near-interface V_O, SiO$_2$ on Si-strained Si$_{0.75}$Ge$_{0.25}$(001), 5.6 Å into the amorphous SiO2 from interface 1 by HSE06 hybrid DFT (remark: one site in one model; shallow levels aren't counted) → defect charge q stable over the whole Si$_{0.75}$Ge$_{0.25}$ bandgap 0.00 e